{"compound": "Hf4InN", "space_group": "P2/m, monoclinic", "method": "r²SCAN", "elongation of the equilibrium shape": 1.01, "flatness of the equilibrium shape": 1.38, "share of the equilibrium shape on its main form of face [%]": 31, "mean surface energy of the equilibrium shape [J/m²]": 1.626, "formation energy of a 5 nm particle [eV per atom]": -0.485, "sphericity of the equilibrium shape": 0.90}
{"compound": "LiEu2Zn", "space_group": "P4/mmm, tetragonal", "method": "r2SCAN+rVV10", "elongation of the equilibrium shape": 1, "flatness of the equilibrium shape": 1.3, "share of the equilibrium shape on its main form of face [%]": 27, "mean surface energy of the equilibrium shape [J/m²]": 0.709, "formation energy of a 5 nm particle [eV per atom]": 0.028, "sphericity of the equilibrium shape": 0.95}
{"compound": "Fe3Al2Ge", "space_group": "P6_3/mmc, hexagonal", "method": "r²SCAN", "elongation of the equilibrium shape": 1, "flatness of the equilibrium shape": 1, "share of the equilibrium shape on its main form of face [%]": 34, "mean surface energy of the equilibrium shape [J/m²]": 1.63, "formation energy of a 5 nm particle [eV per atom]": 0.022, "sphericity of the equilibrium shape": 0.97}
{"compound": "Hf3TiO8", "space_group": "I-42m, tetragonal", "method": "r²SCAN", "elongation of the equilibrium shape": 1, "flatness of the equilibrium shape": 1.16, "share of the equilibrium shape on its main form of face [%]": 34, "mean surface energy of the equilibrium shape [J/m²]": 1.506, "formation energy of a 5 nm particle [eV per atom]": -3.520, "sphericity of the equilibrium shape": 0.96}
{"compound": "Cd3BeS4", "space_group": "I-42m, tetragonal", "method": "r2SCAN+rVV10", "elongation of the equilibrium shape": 1, "flatness of the equilibrium shape": 1.04, "share of the equilibrium shape on its main form of face [%]": 69, "mean surface energy of the equilibrium shape [J/m²]": 0.61, "formation energy of a 5 nm particle [eV per atom]": -0.761, "sphericity of the equilibrium shape": 0.904}
{"compound": "Ca5SiO4(PO4)2", "space_group": "P2_12_12_1, orthorhombic", "method": "r²SCAN", "remark": "with most of the surface rearranged", "elongation of the equilibrium shape": 1.06, "flatness of the equilibrium shape": 1.102, "share of the equilibrium shape on its main form of face [%]": 31, "mean surface energy of the equilibrium shape [J/m²]": 0.85, "formation energy of a 5 nm particle [eV per atom]": -3.125, "sphericity of the equilibrium shape": 0.89}
{"compound": "Li2SmAu3", "space_group": "P6_3/mmc, hexagonal", "method": "r²SCAN", "elongation of the equilibrium shape": 1, "flatness of the equilibrium shape": 1.094, "share of the equilibrium shape on its main form of face [%]": 27, "mean surface energy of the equilibrium shape [J/m²]": 0.90, "formation energy of a 5 nm particle [eV per atom]": -0.544, "sphericity of the equilibrium shape": 0.97}
{"compound": "Zr2GaSb3", "space_group": "P-4m2, tetragonal", "method": "r²SCAN", "elongation of the equilibrium shape": 1, "flatness of the equilibrium shape": 1.32, "share of the equilibrium shape on its main form of face [%]": 24, "mean surface energy of the equilibrium shape [J/m²]": 1.01, "formation energy of a 5 nm particle [eV per atom]": -0.479, "sphericity of the equilibrium shape": 0.94}
{"compound": "V5GeSi2", "space_group": "I4/mcm, tetragonal", "method": "r²SCAN", "elongation of the equilibrium shape": 1.03, "flatness of the equilibrium shape": 1, "mean surface energy of the equilibrium shape [J/m²]": 2.40, "formation energy of a 5 nm particle [eV per atom]": -0.286, "sphericity of the equilibrium shape": 0.97}
{"compound": "In3GaP4", "space_group": "I-42m, tetragonal", "method": "r2SCAN+rVV10", "elongation of the equilibrium shape": 1, "flatness of the equilibrium shape": 1, "share of the equilibrium shape on its main form of face [%]": 62, "mean surface energy of the equilibrium shape [J/m²]": 0.89, "formation energy of a 5 nm particle [eV per atom]": -0.204, "sphericity of the equilibrium shape": 0.919}
{"compound": "TiGeO4", "space_group": "Cmmm, orthorhombic", "method": "r²SCAN", "elongation of the equilibrium shape": 1.321, "flatness of the equilibrium shape": 1.36, "share of the equilibrium shape on its main form of face [%]": 26, "mean surface energy of the equilibrium shape [J/m²]": 1.14, "formation energy of a 5 nm particle [eV per atom]": -2.464, "sphericity of the equilibrium shape": 0.91}
{"compound": "Sr2RhO4", "space_group": "I4/mmm", "method": "r²SCAN", "elongation of the equilibrium shape": 1, "flatness of the equilibrium shape": 1.22, "share of the equilibrium shape on its main form of face [%]": 39, "mean surface energy of the equilibrium shape [J/m²]": 0.95, "formation energy of a 5 nm particle [eV per atom]": -2.094, "share of the equilibrium shape on {001} [%]": 39.3}
{"compound": "Mg3MnTe4", "space_group": "P-4m2, tetragonal", "method": "r2SCAN+rVV10", "elongation of the equilibrium shape": 1, "flatness of the equilibrium shape": 1.01, "share of the equilibrium shape on its main form of face [%]": 66, "mean surface energy of the equilibrium shape [J/m²]": 0.48, "formation energy of a 5 nm particle [eV per atom]": -0.773, "sphericity of the equilibrium shape": 0.91}
{"compound": "LaPd2GeSb", "space_group": "P4/nmm, tetragonal", "method": "r2SCAN+rVV10", "elongation of the equilibrium shape": 1.01, "flatness of the equilibrium shape": 1, "share of the equilibrium shape on its main form of face [%]": 31, "mean surface energy of the equilibrium shape [J/m²]": 1.26, "formation energy of a 5 nm particle [eV per atom]": -0.761, "sphericity of the equilibrium shape": 0.96}
{"compound": "Re2C", "space_group": "Pbcn, orthorhombic", "method": "r²SCAN", "remark": "with most of the surface rearranged", "elongation of the equilibrium shape": 1.04, "flatness of the equilibrium shape": 1.09, "share of the equilibrium shape on its main form of face [%]": 40, "mean surface energy of the equilibrium shape [J/m²]": 2.25, "formation energy of a 5 nm particle [eV per atom]": 0.519, "sphericity of the equilibrium shape": 0.95}
{"compound": "Fe3Pd4", "space_group": "C2/m, monoclinic", "method": "r²SCAN", "elongation of the equilibrium shape": 1.02, "flatness of the equilibrium shape": 1, "share of the equilibrium shape on its main form of face [%]": 29, "mean surface energy of the equilibrium shape [J/m²]": 1.748, "formation energy of a 5 nm particle [eV per atom]": 0.088, "sphericity of the equilibrium shape": 0.94}
{"compound": "Sc11Ge10", "space_group": "I4/mmm, tetragonal", "method": "r²SCAN", "elongation of the equilibrium shape": 1, "flatness of the equilibrium shape": 1.12, "share of the equilibrium shape on its main form of face [%]": 23, "mean surface energy of the equilibrium shape [J/m²]": 1.265, "formation energy of a 5 nm particle [eV per atom]": -0.704, "sphericity of the equilibrium shape": 0.98}
{"compound": "Sr3CdO", "space_group": "P4/mmm, tetragonal", "method": "r²SCAN", "elongation of the equilibrium shape": 1, "flatness of the equilibrium shape": 1, "share of the equilibrium shape on its main form of face [%]": 39, "mean surface energy of the equilibrium shape [J/m²]": 0.52, "formation energy of a 5 nm particle [eV per atom]": -1.180, "sphericity of the equilibrium shape": 0.93}
{"compound": "Li4TaO5", "space_group": "I4/m, tetragonal", "method": "r²SCAN", "remark": "with most of the surface rearranged", "elongation of the equilibrium shape": 1.06, "flatness of the equilibrium shape": 1, "share of the equilibrium shape on its main form of face [%]": 51, "mean surface energy of the equilibrium shape [J/m²]": 0.48, "formation energy of a 5 nm particle [eV per atom]": -2.341, "sphericity of the equilibrium shape": 0.89}
{"compound": "Ti2Ta3W", "space_group": "P-1, triclinic", "method": "r²SCAN", "elongation of the equilibrium shape": 1.01, "flatness of the equilibrium shape": 1.01, "share of the equilibrium shape on its main form of face [%]": 10, "mean surface energy of the equilibrium shape [J/m²]": 2.55, "formation energy of a 5 nm particle [eV per atom]": 0.338, "sphericity of the equilibrium shape": 0.96}
{"compound": "HfTe5", "space_group": "Cmcm, orthorhombic", "method": "r2SCAN+rVV10", "elongation of the equilibrium shape": 1.52, "flatness of the equilibrium shape": 2.6, "share of the equilibrium shape on its main form of face [%]": 49, "mean surface energy of the equilibrium shape [J/m²]": 0.27, "formation energy of a 5 nm particle [eV per atom]": -0.411, "sphericity of the equilibrium shape": 0.75}
{"compound": "chalcopyrite CdSnAs2", "space_group": "I-42d", "method": "r2SCAN+rVV10", "elongation of the equilibrium shape": 1.02, "flatness of the equilibrium shape": 1, "mean surface energy of the equilibrium shape [J/m²]": 0.71, "formation energy of a 5 nm particle [eV per atom]": -0.026, "sphericity of the equilibrium shape": 0.97, "share of the equilibrium shape on {001} [%]": 2}
{"compound": "Zr3Zn3N", "space_group": "Fd-3m, cubic", "method": "r²SCAN", "elongation of the equilibrium shape": 1, "flatness of the equilibrium shape": 1, "mean surface energy of the equilibrium shape [J/m²]": 1.892, "formation energy of a 5 nm particle [eV per atom]": -0.621, "sphericity of the equilibrium shape": 0.98}
{"compound": "Ba6Sb3O2", "space_group": "I4/mmm, tetragonal", "method": "r2SCAN+rVV10", "elongation of the equilibrium shape": 1, "flatness of the equilibrium shape": 1.52, "share of the equilibrium shape on its main form of face [%]": 40, "mean surface energy of the equilibrium shape [J/m²]": 0.48, "formation energy of a 5 nm particle [eV per atom]": -1.698, "sphericity of the equilibrium shape": 0.88}